DFT results

orthorhombic lead yttrium copper selenide (PbYCuSe<sub>3</sub>) [Cmcm]
functional: r2SCAN shifted to the HSE06 gap+SOC
refractive index at long wavelengths: 3.14
electronic permittivity: 9.86
refractive index at 589 nm: 4.00
birefringence at long wavelengths: 0.222
birefringence at 589 nm: 0.390
onset of direct absorption at 1 per μm: 1.95 eV

Cu2CdSiTe2Se2 [Fmm2]
functional: r2SCAN+rVV10 shifted to the HSE06 gap
refractive index at long wavelengths: 2.97
electronic permittivity: 8.80
refractive index at 589 nm: 3.31
birefringence at long wavelengths: 0.123
birefringence at 589 nm: 0.149
onset of direct absorption at 1 per μm: 1.31 eV

RbFe2Te3 [Cmcm]
functional: r2SCAN+rVV10 shifted to the HSE06 gap
refractive index at long wavelengths: 2.95
electronic permittivity: 8.71
refractive index at 589 nm: 3.58
birefringence at long wavelengths: 0.294
birefringence at 589 nm: 0.460
onset of direct absorption at 1 per μm: 1.51 eV

C2H8Cl2CuN4 [C2/c]
functional: r2SCAN+rVV10 shifted to the HSE06 gap
refractive index at long wavelengths: 1.76
electronic permittivity: 3.08
refractive index at 589 nm: 1.82
birefringence at long wavelengths: 0.277
birefringence at 589 nm: 0.341
Abbe number: 12

orthorhombic CdSHI [Pmn2<sub>1</sub>]
functional: r2SCAN+rVV10 shifted to the HSE06 gap
refractive index at long wavelengths: 2.27
electronic permittivity: 5.17
refractive index at 589 nm: 2.41
birefringence at long wavelengths: 0.058
birefringence at 589 nm: 0.085
onset of direct absorption at 1 per μm: 2.66 eV

triclinic C<sub>14</sub>H<sub>18</sub>Cu<sub>2</sub>N<sub>2</sub>O<sub>14</sub> [P-1]
functional: r2SCAN+rVV10 shifted to the HSE06 gap
refractive index at long wavelengths: 1.68
electronic permittivity: 2.82
refractive index at 589 nm: 1.71
birefringence at long wavelengths: 0.141
birefringence at 589 nm: 0.156
Abbe number: 33

RbK2AgO [P4/mmm]
functional: r2SCAN+rVV10 shifted to the HSE06 gap
refractive index at long wavelengths: 2.16
electronic permittivity: 4.67
refractive index at 589 nm: 2.32
birefringence at long wavelengths: 0.030
birefringence at 589 nm: 0.034
onset of direct absorption at 1 per μm: 1.31 eV

monoclinic lithium zinc rhenium oxide (Li<sub>4</sub>ZnReO<sub>6</sub>) [C2]
functional: r2SCAN shifted to the HSE06 gap
refractive index at long wavelengths: 2.46
electronic permittivity: 6.03
birefringence at long wavelengths: 0.699
birefringence at 589 nm: 2.099
onset of direct absorption at 1 per μm: 1.66 eV
calculated onset above band gap: 0.04 eV